## VMgO<sub>3</sub> (Cmcm), substitutional antimony impurity at the magnesium site (Sb<sub>Mg</sub>), 12.5% Sb-doped
PBEsol results
net magnetic moment of the simulation cell (spin only): 9 Bohr magnetons
highest spin moment of any atom: 0.922 Bohr magnetons

## MnHgC4N4Se4 (P1), P substituting for Se, 1 in 8
r2SCAN results
remark: doubtful: the run may have ended in a false, metastable or unconverged electronic or spin state
net magnetic moment of the simulation cell (spin only): 11 Bohr magnetons

## Pb2CoWO6 (C2/m), Nb substituting for W, 1 in 4
r2SCAN+rVV10 results
remark: not the ground state
net magnetic moment of the simulation cell (spin only): 13 Bohr magnetons
highest spin moment of any atom: 2.779 Bohr magnetons

## MgCaLiSiN<sub>3</sub> (C2/m), substitutional oxygen impurity at the nitrogen site (O<sub>N</sub>) (4-fold site), 1 of 12 replaced
r2SCAN+rVV10 results
net magnetic moment of the simulation cell (spin only): 1 Bohr magnetons
highest spin moment of any atom: 0.068 Bohr magnetons